r²SCAN on HSE06 geometries predicts that the Hf-B pair (Hf_Si–B_Si) in alpha-quartz silica (charge 0, spin 1/2, about C1 symmetry, nucleus: O with 1 B at 1.48 Å and 1 Hf at 2.03 Å, with the most spin) (remark: in a test radical the isotropic part was over 25% off the all-electron value) has an isotropic part of the ¹⁷O hyperfine tensor of -83.3 MHz and an electron–nuclear dipolar coupling constant T for ¹⁷O (A∥ = A_iso + 2T) of -86.4 MHz.
DFT-PBEsol gives randomly distributed substitutional Mo on Ti sites in orthorhombic titanium disilicide (TiSi2) in Fddd, orthorhombic (36% of Ti sites, equivalent to 11.9 per 100 total lattice sites) a root-mean-square displacement of atoms from their ideal lattice positions of 0.03 Å and a largest principal lattice strain in any cell vs. the perfect crystal at the same volume (±2 points) of 1.0 %.
harmonic transition-state theory on RPBE//rev-vdW-DF2 gives the reaction AlH(CH3)2* → Al(CH3)2* + H* on Al/Ni-terminated NiAl(110) precovered with 22.4 Ni per nm² (0.94 nm² cell) (remark: an adsorbed state may be short-lived) a log10 of the reverse rate constant in s⁻¹ at 300 °C, per site at unit coverages of 9.4.
DFT (r2SCAN) predicts that the Ga interstitial (Ga_i) in wurtzite beryllium oxide in P63mc, hexagonal (lowest-energy structure on the migration pathway) (remark: not checked against measurements) has a ΔV_rel (q = +3, E_F = E_V) of 16.9 Å3 and a V_rel (q = +3, E_F = CBM) of 40.7 Å3.